compound, space group, case, method, remark, "energy of the effective phonon mode at charge +1, 1D configuration coordinate for the +1/0 transition [meV]", "E(q = 0, R_eq of q = +1) − E(q = 0, R_eq of q = 0) [eV]", "S_HR in charge state 0, from the geometry of charge state +1", "energy of the effective phonon mode at charge 0, 1D configuration coordinate for the +1/0 transition [meV]", emission FWHM at 0 K for electron capture in charge state +1 [eV]
InGaZnO4, P2/m, "Zn on In's site, with its cations ordered, on the In site with 6 O neighbours at a mean 2.19 Å, net spin 2 μB at charge +1 and 1 μB at charge 0", DD-r2SCAN, such values missed their lab check, 18, 1.45, 49, 26, 0.47